First-principles data

Q: What does optB88-vdW//r²SCAN+rVV10 give for the reaction WF6 → WF5* + F* at a full inhibitor layer of butanethiol (bound by BuSH → C4H9S* + ½ H2; 5.6 per nm²) on clean TiN (100) facet (slab cell with a surface area of 1.78 nm²) (remark: not checked against measurements; other bonds change too; the inhibitors move aside, over an unknown barrier; the reference layer relaxed to a lower form)?
A: The adsorbed-product state energy with respect to the isolated reactants is -0.09 eV.

Task: estimate the r²SCAN+rVV10//rev-vdW-DF2 result for the formation of Ti(CH$_{3}$)* and CH$_{4}$* from Ti(CH$_{3}$)$_{2}$* and H* on the Si-terminated (021) surface of C49-TiSi$_{2}$ (lattice constants a < c < b) (remark: this method puts whole depositions too far uphill; a bond is so stretched that an adsorbate may be little more than its pieces).
Answer: ΔE$_{rxn}$ (species adsorbed separately) 0.03 eV

Task: estimate the rev-vdW-DF2 result for the reaction Ru(C2H5)Cp(CO)2* + H* → RuCp(CO)2* + C2H6* on Ru(10-15) (remark: this method puts whole depositions too far uphill).
Answer: ΔE$_{rxn}$ (species adsorbed separately) -1.38 eV

Q: What does optB88-vdW//rev-vdW-DF2 give for the dissociation of Al(Me-amd)(CH$_{3}$)* into Al(Me-amd)* and CH$_{3}$* on Al/Rh-terminated RhAl(110) (Me-amd: N,N'-dimethylacetamidinate) (remark: this method puts whole depositions too far uphill)?
A: The ΔE$_{rxn}$ (species adsorbed separately) is 0.23 eV.

Task: estimate the RPBE//rev-vdW-DF2 result for the surface reaction CHCHCHCHCCHO_ads → CCHCHCHCCHO_ads + H_ads on single-crystal Ir(211) (remark: not checked against measurements).
Answer: ΔE$_{rxn}$ (species adsorbed separately) 0.25 eV

Q: What does r²SCAN+rVV10//rev-vdW-DF2 give for the surface reaction cyclo[CCHCHCHCH](a) → CHCHCHCHC(a) on the Ni(111) facet (remark: not checked against measurements)?
A: The ΔE$_{rxn}$ (species adsorbed separately) is -0.37 eV.

Task: estimate the r²SCAN+rVV10 result for the reaction HfCp(NMe2)3 → C11H22HfN3* + H* (by C-H scission; HfCp(NMe2)3 = (cyclopentadienyl)tris(dimethylamido)hafnium) at a full inhibitor layer of methanesulfonic acid (bound by MeSO3H → CH3SO3* + ½ H2; 6.1 per nm²) on clean (110) surface of tungsten (slab cell with a surface area of 1.48 nm²) (remark: not checked against measurements; a product has no bond to the surface, and might desorb; includes a rearrangement of the surface; the inhibitors move aside, over an unknown barrier).
Answer: adsorbed-product state energy with respect to the isolated reactants -0.05 eV

Q: What does optB88-vdW//rev-vdW-DF2 give for the reaction cyclo[C(C)CHCHCHCHCH]* → CHCHCHCHCHCC* on Mo(110) (remark: not checked against measurements)?
A: The ΔE$_{rxn}$ (species adsorbed separately) is -0.28 eV.

Task: estimate the rev-vdW-DF2//r²SCAN+rVV10 result for the reaction [CH2O3S]H* + RuO4 → [CH2O3S]ORuO2(OH)* at a full inhibitor layer of methanesulfonic acid (bound by MeSO3H → CH3SO3* + ½ H2; 5.4 per nm²) on clean (111) surface of copper (slab cell with a surface area of 1.48 nm²) (remark: not checked against measurements; the reference layer relaxed to a lower form).
Answer: adsorbed-product state energy with respect to the isolated reactants -0.86 eV

Task: estimate the r²SCAN+rVV10//rev-vdW-DF2 result for the reaction CH3CH(CH3)NCHCNCH(CH3)CH3* → CH3CH(CH3)NCHCNC(CH3)CH3* + H* on Si-terminated NiSi2(111) (remark: not checked against measurements).
Answer: ΔE$_{rxn}$ (species adsorbed separately) 0.28 eV

Q: What does HSE06-D3(BJ)//r²SCAN+rVV10 with a ωB97M-V cluster correction give for the etch step (*N)SiF3 + H2O(g) → *NH + SiF3(OH)(g) (H2O breaking the last Si-N back bond; once the site has reacted with 2 HF; the site also has a dative bond to *NH2) on NH$_{2}$/NH-terminated a-Si$_{3}$N$_{4}$ (4.3 NH$_{2}$ nm⁻², 4.3 NH nm⁻²) (Si site, nearest neighbors before the step: F 1.61 Å, F 1.61 Å, F 1.63 Å, N 1.73 Å, N 2.15 Å, bond broken: 1.73 Å, cell area: 1.16 nm²) (remark: not checked against measurements; its edge-sharing tetrahedra may be unusually reactive; one patch of a glass that a learned potential made; one site of one small amorphous model; the surface is metastable, as it has a lower form)?
A: The ΣE(isolated products) − ΣE(isolated reactants) is -0.06 eV, the relative energy of the adsorbed product state (separated reactants = 0) is -0.77 eV and the desorption energy of the gas-phase product is 0.71 eV.

Task: estimate the rev-vdW-DF2//r²SCAN+rVV10 result for the reaction AsH2* + H* → AsH* + H2(g) (elimination from an adsorbed fragment; the group's H leaves with the other site's H) at the two atoms of one dimer (Ge-AsH2 and Ge-H) on otherwise H-covered Si(001)-2×1 (2.36 nm² cell) (remark: not checked against measurements; its electronic state is in doubt; the path's product lies well above the lowest).
Answer: energy change of reaction, final state = separated products 1.67 eV and desorption energy of the gaseous product 0.06 eV